Simulation summary

According to PBEsol, Th2N2BrCl (P4mm, tetragonal) has a largest normal-mode wavenumber at the simulation cell's Brillouin-zone center of 661.4 cm-1 and a mixing energy relative to ThNCl and ThNBr in the P4/nmm structure of 5.162 meV/atom.

According to HSE06, LaPtGeN (P4/nmm) has a theoretical band gap Eg of 0.00 eV.

According to LDA, SnLi2K2Te4 (Fmm2, orthorhombic) ((001) plane strained biaxially by +2.4%) has a theoretical band gap Eg of 1.05 eV.

At the HSE06 level, HgCdMg3SeTe4 (Cm, monoclinic) shows an avg. distance from Cd to its 4 NNs of 2.830 Å and an avg. distance from Mg to its 4 NNs of 2.758 Å.

At the PBEsol+D3(BJ) level, NOClF4 (I4cm, tetragonal) (4.5 GPa) shows a theoretical band gap Eg of 2.00 eV.

According to MACE-MPA-0 (machine-learned potential), Ta2HfCN2 (I4mm, tetragonal) has an E_f of -1.17 eV per atom.

According to r²SCAN, Ga2Gd6CO (Fm-3m, cubic) has an E_f of -1.03 eV per atom.

At the PET-MAD-S 1.6+D3(BJ) (machine-learned potential) level, Hf2PtSe4Te2 (Cm) shows a Hill shear modulus of 20.32 GPa, an aggregate Young's modulus Y (VRH) of 50.55 GPa and a Hill-averaged Poisson ratio of 0.244.

At the r²SCAN level, Pb2NaKBr6 (R3, rhombohedral) shows an atomic volume of 36.1 Å^3/atom.

According to HSE06, CuIrHf (Cmcm, orthorhombic) ((010) plane strained biaxially by -2.25%) has an atomic volume of 15.9 Å^3/atom.

At the HSE06 level, Mo5La (P4/mmm, tetragonal) shows a theoretical band gap Eg of 0.00 eV.

According to r²SCAN, VSi2 (Fddd) has an electron-phonon coupling constant λ of 0.260 and an electronic MFP λe (T = 300 K) of 7.658 nm.

According to LDA+U, Co2P2SeS (P21, monoclinic) has a total (electronic + ionic) dielectric constant of 23.4.

At the RS-DDH level, hexagonal boron nitride (ε = +1.5% along [1-100], all other strain components zero) shows a theoretical band gap Eg of 6.19 eV. When unstrained BN (hexagonal, P63/mmc) is measured, the band gap is 5.9 eV (direct).

According to r²SCAN, ZnTaSi2 (P4/mmm, tetragonal) (fixed TaZnAl2 cell) has an average nearest-neighbor distance of 2.771 Å and an average nearest-neighbor distance at the 12-coordinate Si site of 2.783 Å.

At the PBEsol level, La2AgCu3 (Pmm2) shows a lowest zone-centre optic mode frequency (negative when imaginary) of 65.34 cm-1, an electron-phonon coupling constant λ of 0.451 and an electronic MFP λe (T = 300 K) of 5.547 nm.

At the LDA level, Sn2HfO6 (P-31m, trigonal) (uniaxial strain ε = -1.2% along [0001]) (remark: without LO-TO splitting) shows a highest-frequency Γ mode without LO–TO splitting of 726 cm-1.

According to r²SCAN, Lu2N (R-3m, rhombohedral) (fixed Sc2N cell) has a ρ0λ within the basal plane of 9.875 10⁻¹⁶ Ω m² and a ρ0λ along c of 29.32 10⁻¹⁶ Ω m².

According to PBEsol+DMFT, Al3Co2Mn (P4/mmm, tetragonal) has a max. long-lived d moment (PM state) of 1.992 Bohr magnetons and a largest instantaneous d-shell magnetic moment of 2.586 Bohr magnetons.

At the r²SCAN+D3(BJ) level, BaSrZn4O6 (C2/m) (remark: doubtful) shows a harmonic mean of the directional hole effective masses of 1.000 m₀.

According to PBEsol, Sn2Y4N (I4/mmm, tetragonal) (remark: without LO-TO splitting) has a highest-frequency Γ mode without LO–TO splitting of 450 cm-1.

According to r²SCAN+rVV10, V2MoS4Se2 (P-3m1, trigonal) has a density of states within about 0.2 eV of the Fermi energy of 0.492 states/eV per atom, a spin polarization around the Fermi energy of 58.01 % and a largest atomic spin magnetic moment of 1.168 Bohr magnetons.

At the PBEsol level, tellurium dioxide (Fdd2, orthorhombic) (15 GPa) shows a lowest zone-centre optic mode frequency (negative when imaginary) of 141.5 cm-1.

According to PET-OMat-S (machine-learned potential), PbRbSbCl6 (P312, trigonal) has an E_f of -1.42 eV per atom.